Computed values

amorphous In-Ga-Zn oxide (In:Ga:Zn = 1:1:4), H atom (neighbours Zn at 1.68 Å (which has 3 O), Zn at 1.72 Å (3 O); nearest O at 2.83 and 2.93 Å) at an O vacancy holding one H (charge -1; as H on metal; the missing O was bonded to 1 In and 2 Zn; nearest metals Zn at 1.9 Å, Zn at 1.9 Å, In at 2.5 Å, Zn at 3.0 Å and Ga at 3.1 Å) by HSE06 on r2SCAN geometries (remark: such values missed their lab check, which had only other elements; a learned potential made the glass; metals trap two of the electrons, and in HSE06 such forms are almost never as stable as charge +1; includes a lasting rearrangement of the glass) => quadrupole coupling C_Q of ²H 0.050 MHz, field-gradient asymmetry η 0.73
reaction C2* → 2 C* on Ru(0001) precovered with 11.8 F per nm², cell cross-section 1.02 nm^2 by harmonic transition-state theory on optB88-vdW//rev-vdW-DF2 (remark: the same calculation in rev-vdW-DF2 missed its lab check on clean surfaces' barriers; the layer rearranges into a higher form than its reference, and a lower one may exist; the barrier may be too high, as the path starts above the reactants' lowest state) => log10 of the forward rate constant in s⁻¹ (200 °C) -6.4, log10 of the forward rate constant in s⁻¹ (300 °C) -3.0, log10 of the forward rate constant in s⁻¹ (400 °C) -0.6
amorphous HfO2 with 6.7 OH per nm², (cyclopentadienyl)tris(dimethylamido)hafnium adsorbed on a full inhibitor layer of 2,2,6,6-tetramethyl-3,5-heptanedione (enol) (bound by Hthd + OH* → C11H19O2* + H2O; 1.7 per nm²), 1.19 nm² cell, gas at 10 Pa by transition-state theory on optB88-vdW//r2SCAN+rVV10 (remark: not checked against measurements; one patch of a glass that a learned potential made; with estimated vibrations) => log10 of the equilibrium fractional coverage by the intact molecule, ignoring reactions (250 °C) -6.4
otherwise hydrogen-saturated 2×1 silicon (001) surface, band of the antisymmetric deformation of SiH3 bonded to Si (4 modes per cell) at the reacting site after the step Si2H6(g) → SiH3* + SiH3* (at the two atoms of one dimer (bare Si and bare Si)), supercell cross-section 2.4 nm² by PBEsol (remark: the product may have lower forms) => harmonic wavenumber (intensity-weighted mean) 886 cm-1
ZrO2 on Al2O3 (both amorphous), Al atom (bonded to 5 O at 1.82 to 1.97 Å; 1.6 Å from the defect's centre; 0.1 Å into the amorphous ZrO2 from the interface) at an O vacancy (charge +1; spin moment 1 μB; 1.7 Å into the amorphous ZrO2 from the interface) in a stack by HSE06 ΔSCF (remark: atoms' shifts narrowly missed their lab check; one small model of the interface; the mean of any spin-split line; includes a wider rearrangement of the stack; the carrier is trapped on other atoms nearby; the frozen core made Al's shifts 12% off in test molecules; includes this model's interface dipole) => core-level Al 2p binding-energy shift (relative to the mean line inside the amorphous Al2O3 without the defect) 0.43 eV
low-density a-InGaZnO4 model with ρ = 5.53 g·cm⁻³, O atom (bonded to 2 In, 1 Ga and 1 Zn; 3.21 Å from the defect) at an O vacancy (charge 0; the missing O was bonded to 1 In, 1 Ga and 2 Zn; nearest metals In at 1.9 Å, Zn at 2.0 Å, Zn at 2.2 Å, Ga at 2.3 Å and Zn at 3.6 Å) by LAK on r2SCAN geometries (remark: such values missed their lab check; a learned potential made the glass) => quadrupole coupling C_Q of ¹⁷O 4.20 MHz
gas-phase reaction AlH2(NiPr2) → AlH2(NHiPr) + propene by CCSD(T)//PBE0-D3(BJ) (remark: not checked against measurements) => reaction enthalpy at 298 K 58.2 kJ/mol
gaseous MoO2(acac), name: (acetylacetonato)dioxomolybdenum by ωB97X-D3(BJ) => zero-point energy 3.266 eV
α-cristobalite SiO2(101) with 4.9 single silanols per nm², etch step (*CH2)SiF2(CH3) + HF(g) + NH3(g) → *CH3 + NH3(g) + SiF3(CH3)(g) (HF breaking the last Si-C back bond, with NH3 as the proton's relay), 1.63 nm² cell by HSE06-D3(BJ)//r2SCAN+rVV10 with a ωB97M-V cluster correction (remark: not checked against measurements; a lower adsorbed state, with the proton already passed, may exist) => co-adsorption energy of both molecules before reaction (negative if bound) -1.35 eV
aluminum-doped germanium (Fd-3m) with a substitutional dopant concentration of 2.0×10²⁰ cm⁻³ (0.463 at.%), periodic neutral impurities, r2SCAN lattice of the undoped host, spin-orbit coupling neglected, conduction band minimum taken at the L point by TASK on r2SCAN geometries (remark: not checked against measurements) => shift on doping of the lowest level into which the conduction band edge splits 0.012 eV, spectral weight of the lowest level into which the conduction band edge splits 75 %, shift on doping of the second-lowest level into which the conduction band edge splits 0.060 eV, spectral weight of the second-lowest level into which the conduction band edge splits 24 %
amorphous InGaO_x (In/Ga = 1/2), In atom (bonded to 5 O at 2.03 to 2.29 Å), sample 1, generated by quenching, no defect introduced by r²SCAN (remark: such values missed their lab check, which had only other elements; a learned potential made the glass) => quadrupole coupling C_Q of ¹¹⁵In 356 MHz, field-gradient asymmetry η 0.40
single gas-phase pair of neutral He and In atoms, lowest-lying state found, measured from the free-atom dissociation limit by scalar-relativistic ωB97M-V (remark: not checked against measurements) => interaction energy (0.3 Å apart) 863.1 eV, interaction energy (0.35 Å apart) 594.9 eV, interaction energy (0.4 Å apart) 419.9 eV, interaction energy (0.45 Å apart) 304.0 eV, interaction energy (0.5 Å apart) 225.8 eV, interaction energy (0.6 Å apart) 133.2 eV
formation of the WF4⁺/Cl⁻ ion pair in electron collisions with free WF4Cl molecules by CCSD(T)//ωB97X-D3(BJ) (remark: not checked against measurements) => thermochemical threshold energy at 0 K 8.70 eV
initially bare CoSi2(111), ending in a Si-Co-Si trilayer, after adsorbing 3.6 F per nm², removal of one surface atom as CoF3(g), 1.10 nm^2 surface supercell by RPBE//r2SCAN+rVV10 (remark: not checked against measurements; an upper bound) => removal energy (at the easiest site found, with any ligands taken from the surface) 6.00 eV
the reaction SiCl2I* → SiCl2* + I* on Si-terminated PtSi(011) (axes b < a < c) by harmonic transition-state theory on RPBE//rev-vdW-DF2 => log10 of the forward rate constant in s⁻¹ (200 °C) 7.6, log10 of the forward rate constant in s⁻¹ (300 °C) 8.5, log10 of the forward rate constant in s⁻¹ (400 °C) 9.1, log10 of the backward rate constant in s⁻¹ (300 °C, per site at unit coverages) 6.2
the gas-phase reaction TiCp2Me2 + NH3 → TiCpMe2(NH2) + CpH by CCSD(T)//PBE0-D3(BJ) (remark: not checked against measurements; the barrier from the reactants' complex may be much higher) => activation enthalpy at 298 K (one step, from separated reactants) 153.5 kJ/mol
Rh(CH2CHCH)(CO)2 on the (211) surface of rhodium by rev-vdW-DF2 (remark: this method missed its lab check) => formation energy (against Rh(s), CH4(g), H2O(g) and H2(g)) 3.82 eV
a free-standing (011) film of 8 cation layers cut from polar orthorhombic (Pca21) Hf0.5Zr0.5O2, polar axis c, Hf and Zr in alternate planes, with 1 × (Cl⁻ added on the positive face and H⁺ added on the negative face) per 37 Å² cell by r2SCAN+rVV10 (remark: not checked against measurements) => spacing between cation layers 7 and 8 (counted from the polarization's positive face) 1.610 Å
NiAl (Pm-3m), (5 -1 1) surface, unreconstructed, vicinal to Al-ended (100), third lowest-energy edge termination in PBEsol at midway chemical potentials, whose least coordinated atom is Al with 4 neighbours, with 1 more Al atom per period than the crystal and its terraces would have by PBEsol (remark: not checked against measurements) => work function 4.21 eV
an isolated pair of neutral C and La atoms, lowest electronic state found, the interaction energy over the bare nuclei's repulsion by scalar-relativistic r2SCAN (remark: not checked against measurements) => screening function (0.15 Å apart) 0.335, screening function (0.2 Å apart) 0.256, screening function (0.25 Å apart) 0.197, screening function (0.3 Å apart) 0.156, screening function (0.35 Å apart) 0.126, screening function (0.4 Å apart) 0.104
product complex of the gas-phase ligand exchange SiH3N(CH3)2 + Al(CH3)3 → SiH2(CH3)(N(CH3)2) + AlH(CH3)2, spin singlet by PW6B95-D3(BJ)//ωB97X-D3(BJ) (remark: not checked against measurements) => enthalpy at 298 K relative to the separated reactants -107.1 kJ/mol
a 5-layer stack of MoS2 in AbA BcB AbA CaC AcA stacking, sites lettered from the bottom, anions in capitals by LDA (remark: not checked against measurements) => lattice constant (fixed at the lone layer's) 3.120 Å, electrostatic potential step (vacuum above minus below) 81.9 mV, out-of-plane 2D polarization (positive upward) 0.725 pC/m
H2S adsorbed on the clean TiC(100) surface, coverage 0.82 per nm², reacted: split into SH (on C and Ti) and H (on C), 1 S-H bond opened by vdW-DF2 (remark: the same calculation in r2SCAN+rVV10 missed its lab check; other products may be lower) => reactive adsorption energy from the gas (negative if exothermic) -0.51 eV
wurtzite-structure Al0.75Sc0.25N with 2.08% of its cation sites occupied by B, cell and ions relaxed to zero stress, one Al35Sc12BN48 SQS cell, single ferroelectric domain by PBEsol (remark: the same calculation in r2SCAN+rVV10 missed its lab check) => piezoelectric constant d33 18.7 pm/V, piezoelectric constant d31 -6.9 pm/V, piezoelectric constant d15 -2.5 pm/V, piezoelectric constant d33,f of a clamped film (along c) 10.75 pm/V